Calculated properties

When the (110) surface of BaSrF2Cl2 in Imma (6.5 Å film) is calculated with PBE+D4, the computed minimum vertical band gap is 5.039 eV.